DFT results

## YLuGe2O7 (#5)
DFT (PBEsol) results
mean electron mass: 0.42 electron masses

## zincblende InP
r2SCAN meta-GGA results
mean electron mass: 0.07 electron masses
experiment: electron mass 0.08 m_e (300 K)

## CdZnGeSe4 (#82), (001) biaxial strain, ε = -4.5%
HSE06 hybrid DFT results
mean electron mass: 0.17 electron masses

## C16H6S6 (C2/c), at 1 GPa
rVV10 results
remark: doubtful
mean electron mass: 2.48 electron masses